{"formula": "MoTaBa2N5", "sg": "Cmc2_1", "case": "absolute temperature 300 K", "xc": "r2SCAN", "lattice thermal conductivity [W/(m K)]": 3.1, "isotopically pure lattice thermal conductivity [W/(m K)]": 3.1, "lattice thermal conductivity in 100 nm grains [W/(m K)]": 2.4, "lattice thermal diffusivity [mm²/s]": 1.6, "isochoric heat capacity [MJ/(m³ K)]": 1.93, "heat capacity weighted anharmonic linewidth percent of frequency": 2.5}
{"formula": "potassium tetrachloropalladate(II)", "sg": "P4/mmm", "case": "absolute temperature 300 K", "xc": "r2SCAN+rVV10", "lattice thermal conductivity [W/(m K)]": 0.96, "isotopically pure lattice thermal conductivity [W/(m K)]": 0.97, "lattice thermal conductivity in 100 nm grains [W/(m K)]": 0.79, "lattice thermal diffusivity [mm²/s]": 0.69, "isochoric heat capacity [MJ/(m³ K)]": 1.39, "heat capacity weighted anharmonic linewidth percent of frequency": 5.4}
{"formula": "NbBO4", "sg": "I41/amd", "case": "at 600 K", "xc": "r2SCAN", "lattice thermal conductivity (a) [W/(m K)]": 15, "lattice thermal conductivity (b) [W/(m K)]": 15, "lattice thermal conductivity (c) [W/(m K)]": 19}
{"formula": "Ba2Ca2P2O", "sg": "I4/mmm", "case": "at 600 K", "xc": "r2SCAN+rVV10", "lattice thermal conductivity [W/(m K)]": 2.2, "isotopically pure lattice thermal conductivity [W/(m K)]": 2.2, "lattice thermal conductivity in 100 nm grains [W/(m K)]": 1.6, "lattice thermal diffusivity [mm²/s]": 1.4, "isochoric heat capacity [MJ/(m³ K)]": 1.60, "heat capacity weighted anharmonic linewidth percent of frequency": 4.9}
{"formula": "silicon clathrate IV", "case": "absolute temperature 300 K", "measured": "Si (Fd-3m): thermal conductivity 150 W/(m K) (bulk)", "xc": "r2SCAN", "lattice thermal conductivity [W/(m K)]": 49, "isotopically pure lattice thermal conductivity [W/(m K)]": 52, "lattice thermal conductivity in 100 nm grains [W/(m K)]": 9.8, "lattice thermal diffusivity [mm²/s]": 34, "isochoric heat capacity [MJ/(m³ K)]": 1.44, "heat capacity weighted anharmonic linewidth percent of frequency": 0.27}
{"formula": "RhInZnO4", "sg": "Imma", "case": "absolute temperature 300 K", "xc": "r2SCAN", "lattice thermal conductivity [W/(m K)]": 22, "isotopically pure lattice thermal conductivity [W/(m K)]": 22, "lattice thermal conductivity in 100 nm grains [W/(m K)]": 9.6, "lattice thermal diffusivity [mm²/s]": 8.0, "isochoric heat capacity [MJ/(m³ K)]": 2.70, "heat capacity weighted anharmonic linewidth percent of frequency": 0.81}
{"formula": "CuDy2B8O16", "sg": "P2_1/c", "case": "absolute temperature 300 K", "xc": "r2SCAN", "lattice thermal conductivity [W/(m K)]": 4.1, "isotopically pure lattice thermal conductivity [W/(m K)]": 4.2, "lattice thermal conductivity in 100 nm grains [W/(m K)]": 3.3, "lattice thermal diffusivity [mm²/s]": 1.7, "isochoric heat capacity [MJ/(m³ K)]": 2.40, "heat capacity weighted anharmonic linewidth percent of frequency": 1.8}
{"formula": "Ca3Sr5Te8", "sg": "R-3m", "case": "absolute temperature 600 K", "xc": "r2SCAN+rVV10", "lattice thermal conductivity (a) [W/(m K)]": 2.7, "lattice thermal conductivity (b) [W/(m K)]": 2.7, "lattice thermal conductivity (c) [W/(m K)]": 3.1}